Calculated properties

crystal, system, functional, remark, "site-averaged O 1s binding energy shift ΔEB neglecting final-state effects for the 3 atoms with a first coordination shell of 3 In, relative to the overall O average [eV]", mean initial-state 1s binding energy of the 11 O atoms bound to 1 In and 2 Ga minus that of all O atoms [eV], "average initial-state O 1s binding energy shift of the 20 atoms coordinated by 1 In, 1 Ga and 1 Zn relative to the overall O average [eV]", mean initial-state 1s binding energy of the 4 O atoms bound to 1 In and 2 Zn minus that of all O atoms [eV]
amorphous InGaZnO4 with a low mass density of 4.75 g cm⁻³, "96 O atoms, no defects, quench #4", r²SCAN, not checked against measurements; a learned potential made the glass, -0.25, 0.09, -0.08, -0.19